At the GGA-PBE level, Pb₆SnS₇ [No. 166] (at a pressure of 3 GPa) shows an atomic volume of 25.5 Å3/atom.
At the PBE+rVV10L level, tetragonal LaOBiS₂ (remark: doubtful) shows a directionally averaged hole effective mass (harmonic mean) of 1.572 mₑ.
At the GGA-PBE level, gallium nitride (GaN) [No. 42] (at a pressure of 1.5 GPa) (remark: doubtful: it includes the strain energy of another functional's geometry) shows a ΔH relative to P63/mmc of -37.00 meV per atom.
According to GGA-PBE, Ba₂Mn₂Sb₃Bi [No. 71] (-1.5% biaxial strain parallel to (001)) has a maximum local spin moment of 3.761 Bohr magnetons, a ΔE vs. the undeformed cell of 3.504 meV per atom and an average in-plane stress (tensile positive) of -1.197 GPa.
At the LDA level, MoWO₄ [No. 65] shows a density of electronic states g(E) within roughly 0.2 eV on either side of the Fermi level of 0.288 states/eV per atom.
At the r²SCAN level, aluminum nitride (AlN) (-0.75% biaxial strain parallel to (0001)) shows an ε(0) of 8.1. In experiments on unstrained AlN (P63mc), the static permittivity is 8.7 (at 10 GHz).
At the GGA-PBEsol level, smithsonite (zinc carbonate) [No. 167] shows a conduction-band effective mass of 0.64 mₑ.
According to GGA-PBEsol, CaMgAsI [No. 25] has an atomic volume of 35.7 Å3/atom.